Calculated properties

Q: What does MACE-MPA-0 (machine-learned potential) give for Ga3LuO6 (R3, no. 146)?
A: The formation energy is -2.41 eV per atom.